clean Ru(0001) surface versus an a-HfO₂ surface with 6.7 OH groups per nm², initial uptake of bis(ethylcyclopentadienyl)ruthenium after the inhibitor trimethoxy(propyl)silane (100 Pa; a layer with a one-molecule gap in each cell wherever it stays), at 10 Pa precursor
functional: transition-state theory on r2SCAN+rVV10 (no better than guessing on published processes)
remark: this method missed its lab check on sticking probabilities; first steps on ideal surfaces, not a film's selectivity; one patch of a glass that a learned potential made; this approach missed its lab check on selectivity
log10 of the uptake selectivity for Ru(0001) over HfO₂ (ratio of rates) at 150 °C: 37.6

two-step ruthenium thermal ALD on a Ru(0001) substrate with a Ru(CH₂CHCH₂)₂(COD)–O₂ pulse sequence, doses: 10 Pa for 2 s then 100 Pa for 10 s, with 5 s purges, cod: 1,5-cyclooctadiene
functional: a mean-field microkinetic model on rev-vdW-DF2 (worse than guessing on published processes)
remark: this model missed its lab check; the model has no sink for the precursor's carbon, so any that stays limits growth; no growth of Ru, with solid RuO2 favoured; that may be false, as this functional puts deposition too far uphill
net Ru atom uptake per ALD cycle at 100 °C: 0.00 atoms/nm²
net Ru atom uptake per ALD cycle at 200 °C: 0.00 atoms/nm²

gas-phase abstraction reaction of Cl atoms with AlH(CH₃)₂ to give AlH(CH₂)(CH₃) and HCl
functional: transition-state theory with Eckart tunneling on ωB97M-V//ωB97X-D3(BJ)
remark: in ωB97M-V at 300 °C it's limited by collisions, so only an upper bound; overstated, as the saddle lies below the reactants; the pair may be trapped as a complex
common logarithm of the high-pressure limiting rate coefficient in cm³ molecule⁻¹ s⁻¹ at 100 °C: -9.3
common logarithm of the high-pressure limiting rate coefficient in cm³ molecule⁻¹ s⁻¹ at 200 °C: -9.3
common logarithm of the high-pressure limiting rate coefficient in cm³ molecule⁻¹ s⁻¹ at 300 °C: -9.3
common logarithm of the high-pressure limiting rate coefficient in cm³ molecule⁻¹ s⁻¹ at 400 °C: -9.4

beta-Si3N4 (P63/m), Al on Si's site next to a vacancy of N, in its lowest form at each charge
functional: HSE06
remark: the supercell may bias an open shell's anisotropy; not checked against measurements
lowest eigenvalue of the elastic dipole tensor in charge state -1, with the Fermi level at the VBM (positive for lattice expansion): -4.7 eV
intermediate principal value of the elastic dipole tensor (positive = expansive) for charge state -1, Fermi level at the VBM: 4.0 eV
P_1 in the -1 charge state for E_F = E_v (elastic dipole principal values ordered P_1 ≥ P_2 ≥ P_3, positive for dilatation of the crystal): 9.5 eV

molybdenite (MoS₂) (No. 194), gold substitutional on molybdenum (AuMo)
functional: r2SCAN+rVV10 with HSE06 band edges
zero-phonon line energy E_ZPL for capture of a hole by the defect with charge -1: 0.78 eV
relaxation energy for hole capture in charge state -1: 0.07 eV
luminescence band width at 300 K for capture of a hole by the defect with charge -1: 0.14 eV

fluorinated monoclinic HfO2(-111), with 18.3 F per nm², band of the Hf-F stretch of F bonded to two Hf (mixed with the antisymmetric Hf-F stretch of F bonded to three Hf; skeletal bend at Hf bonded to five F and three O; 6 modes per cell), cell area 1.3 nm²
functional: r2SCAN+rVV10
remark: such values missed their lab check in r2SCAN+rVV10; less sure, as it couples to atoms that were held
intensity-weighted mean harmonic frequency: 551 cm^-1

MoO(C₆H₆)(ads) → Mo(C₆H₆)(ads) + O(ads) on Mo(110) at an O precoverage of 10.7 nm⁻², surface cell area 1.12 nm²
functional: RPBE//rev-vdW-DF2
remark: the layer has a lower arrangement that the search missed; the barrier may be far too high, as the path may not begin at the reactant's lowest pose; the layer rearranges into a higher form than its reference, and a lower one may exist; only an estimate, as no saddle converged; it binds differently on the clean surface
change in apparent activation energy relative to the clean surface, both measured from the gas phase: 1.79 eV

free pair of neutral antimony and platinum atoms, lowest electronic state found, head-on collision, vs. center-of-mass energy
functional: scalar-relativistic ωB97M-V
remark: not checked against measurements
r_min at 300 eV: 1.015 Å
r_min at 1000 eV: 0.762 Å
r_min at 3000 eV: 0.561 Å